When the W-Re compound W2Re in Fmmm is calculated with DFT-PBEsol, the crystal density is 19.96 g/cm^3, the mean NN distance is 2.700 Å, the lattice constant a is 3.130 Å, the cell parameter along the b axis is 4.435 Å, the c-axis length is 13.27 Å and the average of the 8 shortest interatomic distances from the Re site is 2.707 Å.

When the Pt-Cu-Al compound Pt2CuAl2 in P3m1 (constrained to the Ni2CuAl2 lattice) is calculated with DFT-PBE, the N(E) within ~0.2 eV of EF is 0.393 states/eV per atom.

We ran DFT-PBE on the Mo-Cu-Al compound MoCu2Al in F-43m (constrained to the NiCu2Al lattice) and found that its mean NN distance is 2.509 Å and its average of the 8 shortest interatomic distances from the Mo site is 2.509 Å.

When the Mn-Co-Pt compound Mn3Co3Pt2 in P4mm is calculated with DFT-r2SCAN (remark: not the ground state), the net magnetization is 2.3 μ_B/atom.